Q: What does PET-OMat-S (machine-learned potential) give for ordered K1.5Rb0.5S (P-4m2) (P = 0.5 GPa) (remark: without LO-TO splitting)?
A: The highest phonon wavenumber at q = 0 (without LO–TO splitting) is 183 1/cm.

Task: estimate the r²SCAN result for Sn3Mg2S5 (R-3m) (remark: without LO-TO splitting).
Answer: highest phonon wavenumber at q = 0 (without LO–TO splitting) 330 1/cm

Task: estimate the r²SCAN+D3(BJ) result for C5Bi4 (R3c) (remark: without LO-TO splitting).
Answer: highest phonon wavenumber at q = 0 (without LO–TO splitting) 1029 1/cm

Q: What does SevenNet-l3i5+D3(BJ) (machine-learned potential) give for GaYCO (R-3m) (in the ScGaCO lattice) (remark: without LO-TO splitting)?
A: The highest phonon wavenumber at q = 0 (without LO–TO splitting) is 716 1/cm.